Computed values

[r²SCAN] tetragonal Cs1 N2 Ta1 (I4̄2d): mean atomic volume = 21 Å³ per atom